{"formula": "clean (0001) surface of ruthenium", "case": "reaction HfCpCl3 → Hf(C5H5)Cl2* + Cl* (HfCpCl3 = trichloro(cyclopentadienyl)hafnium), supercell area of 1.01 nm²", "xc": "optB88-vdW//r2SCAN+rVV10", "remark": "not checked against measurements", "ΔE_rxn (separated reactants → adsorbed products) [eV]": -2.60}